{"compound": "La2Hf2O7 in non-crystalline form", "system": "reaction La-O + NH3 → La-NH2 + H-O of one molecule with one La-O bond, representative La–O bond of 2.55 Å, attacked La 8-coordinated by O, leaving O bonded to 1 Hf and 3 La at 101°, 111° and 115° to the bond, transition state", "method": "r2SCAN+rVV10", "remark": "a learned potential made the glass; other bonds change too; the attacked bond doesn't fully break; a higher saddle may lie on the way", "QTAIM charge of the attacked La center [e]": 2.16, "partial charge (Bader) on the leaving O [e]": -1.34, "Bader charge on the N atom of the molecule [e]": -1.50, "net Bader charge on the transferring H [e]": 0.51}